DFT results

ClFPb [P63/mmc]
functional: r²SCAN
lattice constant a: 4.226 Å
lattice constant c: 8.180 Å
density: 6.869 g/cm³
mean distance to the nearest neighbour: 2.688 Å
shortest distance between two atoms: 2.440 Å
experiment: ClFPb (matlockite, P4/nmm): density 7.05 g/cm³

Mg2PtSi(10-10) [P63/mmc], 7.4 Å film
functional: GGA-PBE
remark: doubtful: it includes the strain energy of another functional's geometry
surface energy: 1.42 J/m2

GaS4Sb3Te2 [Cm]
functional: rev-vdW-DF2
volume: 26.0 Å³/atom

WMoO6 [P4mm], Nb substituting for Mo, 1 in 4
functional: r²SCAN
remark: doubtful
net spin moment of the cell: 0.047 μB
largest spin moment on one atom: 0.004 μB

CdZnS2 [P3m1], (11-20) surface, 5.9 Å film
functional: WC
ionization energy: 6.05 eV

ordered AlTe0.5Se0.5, Sb substitutional on Se (SbSe) in a sheet, 1 in 9
functional: PBE0@PBE
remark: doubtful
ionization energy: 5.91 eV

Bi2FeO6Sc [R3], neutral vacancy on the O sublattice (VO) (site 1 of 2), 30-atom cell
functional: r²SCAN
remark: not the ground state; doubtful: the moment doesn't fit the electron count, so bands are partly filled on this k-mesh
net spin moment of the cell: 13.5 μB
largest spin moment on one atom: 3.760 μB

4H-CSi(10-10), 8.0 Å film, hydrogen-capped
functional: GGA-PBEsol
electron affinity: 2.38 eV